Calculated properties

| Crystal | Symmetry | System | Theory | Remark | Result | experiment |
|---|---|---|---|---|---|---|
| Ti3MoGa2 | P4/mmm | In_Ga, substitution level 1/8 | HSE06 hybrid DFT | - | density of electronic states g(E) within roughly 0.4 eV on either side of the Fermi level 0.417 states/eV per atom | - |
| dicobalt boride | I4/mcm | - | HISS | - | magnetic moment per atom 1.05 μ_B/atom | saturation moment per atom = 0.507 μB (Al2Cu type, bulk magnetic measurements) |
| RbTlClBr | P4/mmm | neutral Br_i, 32-atom supercell, elemental reference states | AM05 | doubtful: it includes the strain energy of another functional's geometry | E_form 0.35 eV | - |
| Co3PtNi2 | I41/amd | (001) facet, t_film = 5.3 Å | SOGGA | - | workfunction 4.74 eV | - |